Simulation summary

Si: silicon with 1 As and 1 Sb added, and 3 Si removed, in charge state −1, structure 3e5df5 | PBEsol | energy from the start -0.35 eV